With DFT (PBEsol), we obtain for tellurium-site bismuth (site 2 of 4) in orthorhombic Tl2SnTe5 (space group Fmmm, No. 69) (1/20 substitution) a c-axis lattice parameter of 15.06 Å, an average distance from the impurity site to the 4 nearest atoms of 3.059 Å and a change in average atomic volume of 0.689 %. With DFT (r2SCAN), we obtain for magnesium-site copper in tetragonal SrMg2N2 (space group P4mm, No. 99) (Cu doping level: 25%) a c-axis lattice parameter of 5.689 Å, an average distance from the impurity site to the 4 nearest atoms of 2.136 Å and a change in average atomic volume of -1.939 %. With hybrid DFT (HSE06), we obtain for carbon-site gallium in monoclinic ZnCN2 (space group C2, No. 5) (1/8 substitution) a c-axis lattice parameter of 5.535 Å, an average distance from the impurity site to the 2 nearest atoms of 1.756 Å and a change in average atomic volume of 0.964 %. With DFT (r2SCAN), we obtain for Ni substituting for Al in YPd5Al2 (space group Fmmm) (1 in 8) a c-axis lattice parameter of 14.94 Å, an average distance from the impurity site to the 12 nearest atoms of 2.671 Å and a change in average atomic volume of -0.607 %.